{"compound": "orthorhombic perovskite BaTiO3", "method": "DFT-PBE", "remark": "doubtful: it includes the strain energy of another functional's geometry", "total-energy difference E − E_P4mm [meV per atom]": -1.51}
{"compound": "cubic PbZrO3", "system": "relaxed from Pmmm", "method": "MACE-MPA-0 (machine-learned potential)", "total-energy difference E − E_P4mm [meV per atom]": 43.80}
{"compound": "2H-CuInO2", "space_group": "P6_3/mmc", "method": "DFT-PBE", "total-energy difference E − E_P4mm [meV per atom]": -430.5}
{"compound": "CaTiO3", "space_group": "Amm2", "method": "AM05", "total-energy difference E − E_P4mm [meV per atom]": 2.05}
{"compound": "cubic PbTiO3", "system": "optimized from Pm-3m input geometry", "method": "DFT (LDA)", "remark": "doubtful: it includes the strain energy of another functional's geometry", "total-energy difference E − E_P4mm [meV per atom]": -6.57}
{"compound": "cubic SrTiO3", "system": "optimized from Pm-3m input geometry", "method": "RPBE", "remark": "doubtful: it includes the strain energy of another functional's geometry", "total-energy difference E − E_P4mm [meV per atom]": -0.12}